First-principles data

trigonal InN3Sc2 in P-3m1, biaxial ε∥ = -0.8%, (0001) plane by GGA-PBE -> theoretical bandgap 1.0 eV
sperrylite (platinum diarsenide) by HSE06 hybrid DFT -> theoretical bandgap 0.5 eV; vs experiment: band gap = 0.55 eV
orthorhombic Mo3PtTe8 in Pmm2, biaxial ε∥ = +1.5%, (010) plane by rev-vdW-DF2 -> theoretical bandgap 0.0 eV
löllingite-type ruthenium diarsenide, under 16 GPa pressure by r2SCAN meta-GGA -> theoretical bandgap 0.6 eV; vs experiment: RuAs2 (Pnnm) at ambient pressure: optical gap = 0.8 eV (powder, 295 K, approximate, diffuse reflectance)